Computed values

Ni$_2$ZrMg (P4$_2$/mmc, No. 131) by PET-OMat-S (machine-learned potential) → transverse speed of sound in a polycrystal 2.447 km/s, elastic Debye temperature 327.2 K
GaHg$_2$CuSe$_4$ (Aem2, No. 39) by PET-OMat-S (machine-learned potential) → transverse speed of sound in a polycrystal 1.670 km/s, elastic Debye temperature 187.5 K
Pt$_5$Gd$_2$Si$_2$ (P4/mmm, No. 123) by r2SCAN → transverse speed of sound in a polycrystal 1.920 km/s, elastic Debye temperature 248.1 K
Mn$_5$B$_3$ (I4/mcm, No. 140) by PBEsol → transverse speed of sound in a polycrystal 4.881 km/s, elastic Debye temperature 786.1 K
ZrScP$_2$ (Fd$\bar{3}$m, No. 227) by MACE-MPA-0 (machine-learned potential) → transverse speed of sound in a polycrystal 4.285 km/s, elastic Debye temperature 534.4 K
Pd$_2$Nb (Immm, No. 71) by PBEsol → transverse speed of sound in a polycrystal 2.821 km/s, elastic Debye temperature 379.6 K
Ni$_9$FeTi$_2$ (P4/mmm, No. 123) by r2SCAN → transverse speed of sound in a polycrystal 3.606 km/s, elastic Debye temperature 534.3 K
PdCo$_2$Fe$_9$ (P4/mmm, No. 123) by r2SCAN → transverse speed of sound in a polycrystal 3.300 km/s, elastic Debye temperature 479.1 K